{"formula": "orthorhombic Cu2Cd2O5", "sg": "Fdd2", "xc": "DFT (r2SCAN)", "E_f [eV atom⁻¹]": -0.9}
{"formula": "monoclinic Ca2NbVO6", "sg": "P2_1/c", "xc": "r2SCAN+U", "computed band-gap energy [eV]": 1.1}
{"formula": "triclinic CoSn2Si2", "sg": "P1", "case": "spin-restricted", "xc": "DFT (r2SCAN)", "average volume per atom [Å3/atom]": 23}
{"formula": "rhombohedral BaSr5As3", "sg": "R-3", "xc": "DFT (r2SCAN)", "remark": "the magnetic order is undecided", "net magnetic moment μ [μ_B/atom]": 0.1}
{"formula": "orthorhombic Fe3MoO6", "sg": "Pna2_1", "xc": "r2SCAN+U", "average volume per atom [Å3/atom]": 11}
{"formula": "orthorhombic InC", "sg": "Pcc2", "xc": "r2SCAN+rVV10", "average volume per atom [Å3/atom]": 18}
{"formula": "monoclinic Ga2NbO5", "sg": "Cc", "xc": "DFT (r2SCAN)", "computed lowest direct bandgap [eV]": 2.83}
{"formula": "rock salt MgTe", "xc": "r2SCAN+rVV10", "density [g/cm^3]": 4.85, "atomization energy per atom [eV atom⁻¹]": 3.15, "experimental value": "MgTe (phase not stated): cohesive energy 132 kcal/mol (four-coordinate structure); MgTe (wurtzite, P63mc): density 3.85 g/cm³"}
{"formula": "tetragonal Cu2ThO4", "sg": "I4_1/a", "xc": "r2SCAN+U", "computed lowest direct bandgap [eV]": 1.81}
{"formula": "tetragonal MnAs2O4", "sg": "P4_2/mbc", "xc": "DFT (r2SCAN)", "average volume per atom [Å3/atom]": 15}
{"formula": "monoclinic MgNi3CoMnO7", "sg": "C2/m", "xc": "hybrid DFT (HSE06)", "computed lowest direct bandgap [eV]": 2.90, "density [g/cm^3]": 5.66, "ΔE vs. competing phases [meV per atom]": 65}
{"formula": "orthorhombic Co3WN5", "sg": "C222_1", "xc": "DFT (r2SCAN)", "E_f [eV atom⁻¹]": 0.1}
{"formula": "Ba3Sb2P4", "sg": "Cc", "xc": "DFT (r2SCAN)", "density [g/cm^3]": 4.62, "ΔE vs. competing phases [meV per atom]": 64, "atomization energy per atom [eV atom⁻¹]": 3.66}
{"formula": "monoclinic MoSbO5", "sg": "Cc", "xc": "r2SCAN+rVV10", "maximum local magnetic moment [μB]": 0.25, "J_s [T]": 0.00, "magnetic energy difference ΔE = E_other − E_FM (lowest-energy other order) [meV per magnetic atom]": -24}
{"formula": "tetragonal HfHO", "sg": "P-4m2", "case": "(103)-oriented surface", "xc": "r2SCAN+rVV10", "surface energy per unit area [J/m2]": 1.8}
{"formula": "monoclinic Al3OF7", "sg": "C2", "xc": "DFT (r2SCAN)", "bulk elastic modulus [GPa]": 122}
{"formula": "SrInO2(NO2)", "sg": "P21/c", "xc": "DFT (r2SCAN)", "average volume per atom [Å3/atom]": 15}
{"formula": "monoclinic Ca5LaCo6N6", "sg": "P2_1/m", "xc": "DFT (r2SCAN)", "E_f [eV atom⁻¹]": -0.7}
{"formula": "CsTlCrGeBr6", "sg": "I4/m", "xc": "r2SCAN+rVV10", "average volume per atom [Å3/atom]": 31}
{"formula": "orthorhombic AlSi2Bi", "sg": "P222_1", "xc": "r2SCAN+rVV10", "average volume per atom [Å3/atom]": 26}
{"formula": "tetragonal Mn2VO4", "sg": "I4_1/amd", "xc": "r2SCAN+U", "maximum local magnetic moment [μB]": 4.17, "J_s [T]": 0.00, "magnetic energy difference ΔE = E_other − E_FM (lowest-energy other order) [meV per magnetic atom]": -17.4}
{"formula": "orthorhombic FeBi3", "sg": "Pnma", "case": "(102)-oriented surface", "xc": "r2SCAN+rVV10", "surface energy per unit area [J/m2]": 0.4}
{"formula": "CrV3O6", "sg": "P1", "xc": "r2SCAN+U", "bulk elastic modulus [GPa]": 223}
{"formula": "GaHfN", "sg": "P3m1", "xc": "DFT (r2SCAN)", "E_f [eV atom⁻¹]": -1.1}
{"formula": "monoclinic Fe3Ni3Sb4", "sg": "P2/m", "xc": "r2SCAN+rVV10", "average volume per atom [Å3/atom]": 16}
{"formula": "tetragonal Cr3O8", "sg": "P4_2/mcm", "xc": "r2SCAN+U", "computed band-gap energy [eV]": 1.3}
{"formula": "monoclinic Ba2Sr2MnFeTa2O12", "sg": "C2/m", "xc": "DFT (r2SCAN)", "average volume per atom [Å3/atom]": 13}
{"formula": "monoclinic ZnNi2GeO5", "sg": "C2", "xc": "r2SCAN+U", "net magnetic moment μ [μ_B/atom]": 0.0}
{"formula": "monoclinic Fe21Ga7O40", "sg": "C2", "xc": "r2SCAN+U", "average volume per atom [Å3/atom]": 11}
{"formula": "hexagonal La5In3", "sg": "P6_3/mcm", "xc": "DFT (r2SCAN)", "E_f [eV atom⁻¹]": -0.5}
{"formula": "monoclinic RhVS3", "sg": "P2/m", "xc": "r2SCAN+rVV10", "maximum local magnetic moment [μB]": 1.49, "J_s [T]": 0.00, "modulus of the electron spin polarization P(E_F) [%]": 0.00}
{"formula": "monoclinic Cs2SrSnI6", "sg": "P2_1/c", "xc": "DFT (r2SCAN)", "density [g/cm^3]": 4.34, "ΔE vs. competing phases [meV per atom]": 9, "atomization energy per atom [eV atom⁻¹]": 2.88}